Q: What does PET-MAD-S 1.6 (machine-learned potential) give for In3BAs2Sb2 in Pmm2?
A: The ΔE_f is 0.02 eV/atom.

Q: What does MS-PBEl give for ScRh4Al3 in Pmmm?
A: The ΔE_f is -1.13 eV/atom.

Q: What does SevenNet-0 (machine-learned potential) give for NbCo2Pt in P4/mmm?
A: The ΔE_f is -0.33 eV/atom.

Task: estimate the HSE06+D3(BJ) result for BiSb3S3Te3 in Pm (remark: doubtful: it includes the strain energy of another functional's geometry).
Answer: ΔE_f -0.20 eV/atom

Q: What does PBEsol give for TiRu6Si5 in Cmmm?
A: The ΔE_f is -0.77 eV/atom.

Q: What does LDA give for C5H4Cl2OS2 in C2/c (remark: doubtful: it includes the strain energy of another functional's geometry)?
A: The ΔE_f is -0.28 eV/atom.

Task: estimate the vdW-DF-cx result for CaCuSb in P6_3/mmc.
Answer: ΔE_f -0.67 eV/atom

Q: What does r²SCAN give for Na2IrBr6 in Fm-3m?
A: The ΔE_f is -1.00 eV/atom.

Task: estimate the PBEsol result for TaCu in Cmcm.
Answer: ΔE_f 0.10 eV/atom

Q: What does r2SCAN+rVV10 give for MgPd5Ga2 in I4/mmm?
A: The ΔE_f is -0.63 eV/atom.

Task: estimate the MACE-MPA-0 (machine-learned potential) result for Ir4As4Te3Se in R3.
Answer: ΔE_f -0.44 eV/atom

Task: estimate the PET-OMat-S (machine-learned potential) result for Co3Ni4Pt in P2/m.
Answer: ΔE_f -0.03 eV/atom

Q: What does PET-MAD-S 1.6 (machine-learned potential) give for IrPb in P63/mmc?
A: The ΔE_f is 0.20 eV/atom.

Task: estimate the PET-MAD-S 1.6 (machine-learned potential) result for Mg2PbSe2Te in Cmc2_1 (remark: doubtful: it relaxed to a cell whose proportions differ from the given one's by over 8%).
Answer: ΔE_f -1.05 eV/atom

Q: What does HSE06 give for GeSi8C in R3m?
A: The ΔE_f is 0.22 eV/atom.

Task: estimate the HSE06 result for BaGe6 in Cmcm.
Answer: ΔE_f -0.15 eV/atom

Q: What does PBEsol give for TaTe3Se in Ama2?
A: The ΔE_f is -0.34 eV/atom.

Q: What does HSE06 give for TiIr5 in F-43m (remark: doubtful: it includes the strain energy of another functional's geometry)?
A: The ΔE_f is 0.11 eV/atom.

Q: What does r²SCAN give for Lu2ZnSi2 in Immm?
A: The ΔE_f is -0.65 eV/atom.

Q: What does r2SCAN+rVV10 give for Ti2MoSe2Te4 in P3m1?
A: The ΔE_f is -0.71 eV/atom.

Task: estimate the vdW-DF-cx result for Ba2Cu2BiSbF2 in P4mm (remark: doubtful: it includes the strain energy of another functional's geometry).
Answer: ΔE_f -1.74 eV/atom

Task: estimate the PET-OMAD-S (machine-learned potential) result for BAl3PSb3 in R3m.
Answer: ΔE_f 0.23 eV/atom

Q: What does r²SCAN give for Hf4Pt4TlInSb2 in I-4?
A: The ΔE_f is -0.98 eV/atom.

Task: estimate the r2SCAN+SOC result for NbWCu2Al4 in C2 (remark: doubtful: it includes the strain energy of another functional's geometry).
Answer: ΔE_f -0.11 eV/atom

Task: estimate the AM05 result for U2NiHgSn2 in P-6m2 (remark: doubtful: it includes the strain energy of another functional's geometry).
Answer: ΔE_f 0.03 eV/atom

Task: estimate the TM result for C4H12AuN2O6 in C2/c (remark: doubtful: it includes the strain energy of another functional's geometry).
Answer: ΔE_f -0.56 eV/atom

Q: What does HSE06 give for Hg2PbSiAs4 in I-42m (remark: doubtful: it includes the strain energy of another functional's geometry)?
A: The ΔE_f is 0.03 eV/atom.

Task: estimate the RPA@r2SCAN result for InPS2 in R-3m.
Answer: ΔE_f -0.07 eV/atom

Q: What does SevenNet-0 (machine-learned potential) give for V2FeIr9 in P4/mmm (remark: not the ground state)?
A: The ΔE_f is -0.32 eV/atom.

Task: estimate the r2SCAN+rVV10 result for gamma-PbGe4O9.
Answer: ΔE_f -1.79 eV/atom

Q: What does PBEsol give for ordered PbS0.25Se0.75 in Cmmm?
A: The ΔE_f is -0.54 eV/atom.

Task: estimate the MACE-MPA-0 (machine-learned potential) result for CoAlGe in P4/nmm.
Answer: ΔE_f -0.36 eV/atom